DFT results

DFT (PBEsol) run on ScZr2Al (P4/mmm) finished: atomic volume = 20.8 Å3/atom
mBEEF run on IrRh (P-6m2) finished: density of states within about 0.2 eV of the Fermi energy = 1.303 states/eV per atom, mean Fermi speed = 4.548 10⁵ m/s, directionally averaged bare plasma frequency = 8.468 eV, free-carrier plasma energy in the ab plane = 8.111 eV, intraband plasma energy for polarisation parallel to the c axis = 9.140 eV, (ρλ)_avg over directions = 4.009 10⁻¹⁶ Ω m²
HSE06+D3 run on ScBr2Cl (C2/m) finished: mean nearest-neighbour (NN) distance of chlorine for a coordination number of 2 = 2.495 Å
DFT (PBEsol) run on LiFeF4 (Cmmm), +1.6% uniaxial deformation along [100], cell otherwise fixed finished: highest Γ-point phonon frequency of the simulation cell = 516.3 cm^-1, max. atomic spin moment ms = 3.925 Bohr magnetons, E_strained − E_unstrained = 1.349 meV atom⁻¹, uniaxial stress (+ tensile, − compressive) = 2.401 GPa
r²SCAN+D3(BJ) run on SnPtS2Te2 (P3m1) finished: density of states within about 0.2 eV of the Fermi energy = 0.234 states/eV per atom
r2SCAN meta-GGA run on RbCdSbBr3Cl3 (P1) finished: me* = 1.15 m0
DFT (PBEsol) run on YGaOSe2 (P4/nmm) finished: me* = 0.71 m0
DFT (PBEsol) run on ordered AgCdI2.5Cl0.5 (Cm) finished: me* = 0.23 m0